Simulation summary

| Formula | Symmetry | System | Method | Remark | Result |
|---|---|---|---|---|---|
| Cr2B | Fddd | +3% uniaxial strain along [100] | HSE | - | density of states within about 0.4 eV of the Fermi energy 0.478 states/eV per atom; strain energy per atom 12.09 meV/atom; uniaxial stress (tension positive) 13.96 GPa |
| HfZr2PdNi3Sb4 | Pm | - | LDA | doubtful: it includes the strain energy of another functional's geometry | ΔE_f -0.51 eV/atom |
| YAl5As5Se | P1 | - | HSE | - | density of states within about 0.4 eV of the Fermi energy 0.136 states/eV per atom |
| Cs2BaO2 | P-1 | - | GGA-PBEsol | - | m_e* 0.41 m_e |
| BaMg2Si2O7 | C2/c | +2% axial strain in the [100] direction | r2SCAN+D3(BJ)-ATM+SOC | - | theoretical minimum direct band gap 5.524 eV |
| LuSF | R-3m | under +3.38% shear between [0001] and [11-20] | r2SCAN+D3(BJ)-ATM | doubtful | m_e* 0.54 m_e |
| BaAuCdGe2 | I-4m2 | - | SevenNet-0 (machine-learned potential) | without LO-TO splitting | highest Γ-point phonon frequency 160 cm^-1 |
| CsGa6 | Pm-3m | - | LDA | - | ΔE_f 0.02 eV/atom |
| Al5PAs2Sb2 | I-4m2 | - | r²SCAN | - | theoretical minimum direct band gap 1.221 eV |
| K2CaH4 | I4/mmm | - | SevenNet-0 (machine-learned potential) | - | lowest Γ-point phonon frequency excluding acoustic modes (imaginary reported as negative) 60.20 cm^-1 |
| CsSnTe2 | I4/mcm | - | GGA-PBEsol | - | theoretical band gap E_g 0.00 eV |
| LiNbFeSn | F-43m | (001) biaxial strain, ε = +1% | r²SCAN | - | theoretical minimum direct band gap 1.393 eV |
| Y2Ir6Al3B | P-6m2 | - | r²SCAN | - | mean atomic volume 16.1 Å^3/atom |
| RbCrSe2 | R-3m | - | GGA-PBEsol | - | Voigt-Reuss-Hill Poisson ratio ν_VRH 0.255; v_L (polycrystal) 4.132 km/s; v_t (polycrystal) 2.370 km/s; θ_D from elastic constants 272.3 K |
| SnPtS4 | Imma | in the SnPtSe4 lattice | SCAN | - | directional harmonic mean hole mass ⟨1/m_h*⟩⁻¹ 0.886 m_e |
| C2H9N4S4P | Cc | - | HISS | - | theoretical band gap E_g 4.44 eV |